Computed values

ordered Mg₀.₂Zn₀.₈O (C2/m) ([001] axis strained uniaxially by +2.25%) was studied in PBEsol, where its mean electron effective mass equals 0.21 electron masses.
Within LDA, ordered ScIn₀.₅Ga₀.₅S₃ (Cm) (under biaxial strain of +2% in the (001) plane) is found to have a mean electron effective mass of 0.82 electron masses.
Within r²SCAN, CaSrAsI (Pmm2) (+1% equibiaxial strain in (001), other strain components zero) is found to have a mean electron effective mass of 0.31 electron masses.
Within r²SCAN, NbAlLu₄O₁₀ (Cc) (under biaxial strain of -2.4% in the (100) plane) is found to have a mean electron effective mass of 6.86 electron masses.
Within r²SCAN, GeSiO4 (P321) (-1% biaxial strain in the (0001) plane) is found to have a mean electron effective mass of 0.57 electron masses.
Within PBE, Al₅InSb₆ (Pmm2) (remark: doubtful) is found to have a mean electron effective mass of 0.16 electron masses.
ordered NiCl₁.₅Br₀.₅ (C2/m) was studied in rev-vdW-DF2 (remark: doubtful), where its mean electron effective mass equals 1.17 electron masses.
Within r²SCAN, LuZnKH₆ (P3m1) (remark: doubtful: it relaxed to a cell whose proportions differ from the given one's by over 8%) is found to have a mean electron effective mass of 0.50 electron masses.
ordered Ba₀.₅Ca₀.₅TiO₃ (Fm3̄m) was studied in vdW-DF-cx, where its mean electron effective mass equals 0.55 electron masses.
Within r²SCAN, ordered ScTa₀.₅Nb₀.₅O₄ (P2) ([010], [100] shear strain component = +2.25%) is found to have a mean electron effective mass of 2.06 electron masses.
BaSrTi2O6 (Amm2) was studied in PBEsol, where its mean electron effective mass equals 0.57 electron masses.
Within PBE, PbCdSTe (R3m) (with the lattice vectors of CdHgSTe) is found to have a mean electron effective mass of 0.46 electron masses.
Within revPBE, CsPbCl2Br (P4/mmm) is found to have a mean electron effective mass of 0.22 electron masses.
PtHf₃S₈ (P2/m) was studied in PBE+D3(BJ), where its mean electron effective mass equals 0.69 electron masses.
Within PBE, Al₂B₃N₄P (Imm2) ([001], [100] shear strain component = +3.38%) is found to have a mean electron effective mass of 0.52 electron masses.
Within r²SCAN, AuNaC₂N₂ (R3̄) is found to have a mean electron effective mass of 0.26 electron masses.
ordered PbZr₀.₅Ti₀.₅O₃ (Pmm2) was studied in LDA (remark: doubtful), where its mean electron effective mass equals 0.86 electron masses.
Within PBEsol, SnLi₂Br₄Cl₂ (I4/mmm) is found to have a mean electron effective mass of 0.30 electron masses.
Within PBE+SOC, a 2D form of PtTe₂ (remark: doubtful) is found to have a mean electron effective mass of 0.21 electron masses.
SnSi₁₁ (Cm) was studied in PBE (remark: doubtful), where its mean electron effective mass equals 0.27 electron masses.
BaNa₄S₂Cl₂ (P4/mmm) was studied in PBEsol, where its mean electron effective mass equals 0.36 electron masses.
Within LAK, ordered Sn₀.₂₅Ge₀.₇₅Se (Pm) is found to have a mean electron effective mass of 0.24 electron masses.
ordered Hf₀.₇₅Zr₀.₂₅O₂ (P1̄) was studied in revPBE, where its mean electron effective mass equals 0.95 electron masses.
CaH12O6Br2 (P321) was studied in AM05, where its mean electron effective mass equals 0.41 electron masses.
Within rSCAN, tetragonal SnK₂Cl₆ ([001] axis strained uniaxially by -3%) is found to have a mean electron effective mass of 0.58 electron masses.
Within PBE+D3(BJ), ordered Mg₀.₄Zn₀.₆O (Imm2) is found to have a mean electron effective mass of 0.25 electron masses.
Within r²SCAN, ordered SrZr₀.₂₅Ti₀.₇₅O₃ (Pmmm) is found to have a mean electron effective mass of 0.67 electron masses.
Within r²SCAN, Ca2LaRuO6 (R-3) is found to have a mean electron effective mass of 1.00 electron masses.
AlGaIn₂S₅O (Cm) ([010] axis strained uniaxially by -1.2%) was studied in PBEsol, where its mean electron effective mass equals 0.19 electron masses.
Within revTPSS, InAlP2 (P-4m2) is found to have a mean electron effective mass of 0.32 electron masses.
Within r²SCAN+rVV10, TaCa₂ScO₆ (Pmm2) (remark: doubtful) is found to have a mean electron effective mass of 0.79 electron masses.
LaYIn2O6 (P3m1) (at 3 GPa) was studied in PBEsol, where its mean electron effective mass equals 0.32 electron masses.